According to DFT-LDA, HgGeS in P3m1 (-1.2% biaxial strain in the (0001) plane) (remark: doubtful: it relaxed to a cell whose proportions differ from the given one's by over 8%) has a lowest optical phonon at the zone centre (negative if imaginary) of 25.96 cm⁻¹.

According to r2SCAN+D3(BJ), In₂Ga₂S₃Se in P3m1 (under 1.5 GPa pressure) has a lowest optical phonon at the zone centre (negative if imaginary) of 25.74 cm⁻¹.